Calculated properties

Zr2CO (C2/c) was studied in r²SCAN, where its phonon-limited resistivity at 300 K along the best direction in r2SCAN, with any correction for spin-orbit coupling equals 16.52 μΩ cm.
Within r2SCAN+rVV10, Mg3ZnTe4 (P-43m) is found to have a lattice thermal conductivity in its best direction at 300 K by the Boltzmann equation in r2SCAN of 11.02 W/(m K).